The (010) surface of CoAgCu [P21/m] (6.7 Å film) was studied in DFT-PBE, where its average nearest-neighbor distance ⟨d_NN⟩ equals 2.456 Å, its slab thickness between the outermost nuclei equals 5.770 Å and its minimum distance between any two atoms equals 2.246 Å.
The (100) surface of TiAl2 [Cmmm] (3.9 Å film) was studied in DFT-PBEsol, where its average nearest-neighbor distance ⟨d_NN⟩ equals 2.753 Å, its slab thickness between the outermost nuclei equals 2.134 Å and its minimum distance between any two atoms equals 2.715 Å.
Within DFT-PBEsol, the (001) surface of CrSb2 [Pnnm] (4.7 Å film) is found to have an average nearest-neighbor distance ⟨d_NN⟩ of 2.623 Å, a slab thickness between the outermost nuclei of 2.961 Å and a minimum distance between any two atoms of 2.609 Å.
thortveitite-type magnesium pyroarsenate(110) surface (d_slab = 10.3 Å) was studied in DFT-PBE, where its average nearest-neighbor distance ⟨d_NN⟩ equals 1.773 Å, its slab thickness between the outermost nuclei equals 9.609 Å and its minimum distance between any two atoms equals 1.697 Å.
Within DFT-PBEsol, a (010) film of PtIr (ca. 8 Å thick, outermost iridium exchanged for nickel) is found to have an average nearest-neighbor distance ⟨d_NN⟩ of 2.554 Å, a separation of the outermost nuclei along the surface normal of 5.617 Å and a substituent–host nearest-neighbor distance in the film of 2.526 Å.
Within DFT-PBEsol, the (100) surface of TiO2(B) [C2/m] (5.8 Å film) is found to have an average nearest-neighbor distance ⟨d_NN⟩ of 1.836 Å, a slab thickness between the outermost nuclei of 4.079 Å and a minimum distance between any two atoms of 1.784 Å.
orthorhombic ordered Ga0.5Al0.5As(110) surface [Pmn21] (d_slab = 10.8 Å) was studied in DFT-PBEsol, where its average nearest-neighbor distance ⟨d_NN⟩ equals 2.479 Å, its slab thickness between the outermost nuclei equals 9.696 Å and its minimum distance between any two atoms equals 2.422 Å.
Within DFT-PBE, trigonal CrNbHfN3(11-20) surface [P3m1] (d_slab = 4.8 Å) (remark: doubtful) is found to have an average nearest-neighbor distance ⟨d_NN⟩ of 1.993 Å, a slab thickness between the outermost nuclei of 3.225 Å and a minimum distance between any two atoms of 1.807 Å.
rhombohedral CoFeSi4(11-20) surface [R-3m] (d_slab = 7.5 Å) was studied in DFT-PBEsol (remark: doubtful), where its average nearest-neighbor distance ⟨d_NN⟩ equals 2.291 Å, its slab thickness between the outermost nuclei equals 5.888 Å and its minimum distance between any two atoms equals 2.265 Å.
The (100) surface of tetragonal zirconium silicon selenide (ZrSiSe) [P4/nmm] (d_slab = 5.4 Å) was studied in DFT-r2SCAN, where its average nearest-neighbor distance ⟨d_NN⟩ equals 2.655 Å, its slab thickness between the outermost nuclei equals 3.804 Å and its minimum distance between any two atoms equals 2.508 Å.
orthorhombic MoWTa(010) surface [Fmm2] (d_slab = 4.6 Å) was studied in DFT-PBE, where its average nearest-neighbor distance ⟨d_NN⟩ equals 2.617 Å, its slab thickness between the outermost nuclei equals 2.344 Å and its minimum distance between any two atoms equals 2.545 Å.
trigonal Ga2InSbAs2(11-20) surface [P3m1] (d_slab = 6.3 Å) was studied in DFT (LDA), where its average nearest-neighbor distance ⟨d_NN⟩ equals 2.493 Å, its slab thickness between the outermost nuclei equals 4.838 Å and its minimum distance between any two atoms equals 2.405 Å.
The (100) surface of Cu3SbSe4 [I-42m] (5.7 Å film) was studied in DFT-PBE, where its average nearest-neighbor distance ⟨d_NN⟩ equals 2.377 Å, its slab thickness between the outermost nuclei equals 5.665 Å and its minimum distance between any two atoms equals 2.324 Å.
Within DFT-PBE, hexagonal lithium peroxide(11-20) surface (d_slab = 4.7 Å) is found to have an average nearest-neighbor distance ⟨d_NN⟩ of 1.730 Å, a slab thickness between the outermost nuclei of 3.132 Å and a minimum distance between any two atoms of 1.546 Å.
Within DFT-PBEsol, B2 ScAg(110) surface (d_slab = 9.6 Å) is found to have an average nearest-neighbor distance ⟨d_NN⟩ of 2.829 Å, a slab thickness between the outermost nuclei of 7.230 Å and a minimum distance between any two atoms of 2.809 Å.
Within DFT-PBE, the (11-20) surface of NaKCl2 [R-3m] (4.3 Å film) is found to have an average nearest-neighbor distance ⟨d_NN⟩ of 2.747 Å, a slab thickness between the outermost nuclei of 2.260 Å and a minimum distance between any two atoms of 2.656 Å.